First-principles data

Within PBEsol on HSE06 geometries, the (Mg_B + N_B) complex in h-BN [#194] (q = 0, S = 1/2, approximately C1 symmetry, experimental lattice) is found to have a sum of B atomic spin populations of 0.16 electrons, a sum of Mg atomic spin populations of 0.01 electrons and a sum of N atomic spin populations of 0.83 electrons.